Simulation summary

## Fe3Co2Cu7 (space group P-4m2, #115), at a pressure of 8 GPa
PBEsol results
theoretical electronic band gap: 0.0 eV

## pentamolybdenum trisilicide (space group P6_3/mcm, #193), uniaxial [0001] strain of -3%
r2SCAN results
theoretical electronic band gap: 0.0 eV
experiment: unstrained Mo5Si3 (I4/mcm): band gap 0 eV (metallic, no gap)